## Mo2C (010) (Pbcn)/Na2S (111) (Fm-3m) stack
r2SCAN+rVV10 results
remark: this method failed a lab check: work of separation
work of separation: 0.957 J/m²

## CuGaTe2 (110) (I-42d)/BaSnO3 (110) (Pm-3m) stack
r2SCAN+rVV10 results
work of separation: 1.16 J/m²
shortest distance across: 1.88 Å
interface dipole: 0.299 eV

## Fm-3m Au(111) on Pnnm RuP2(001)
r2SCAN+rVV10 results
remark: this method failed a lab check: work of separation
work of separation: 2.29 J/m²

## Na2HgO2 (001) (I4/mmm)/GaO2H (100) (Pnma) stack
r2SCAN+rVV10 results
work of separation: 0.488 J/m²
shortest distance across: 0.997 Å
interface dipole: -1.76 eV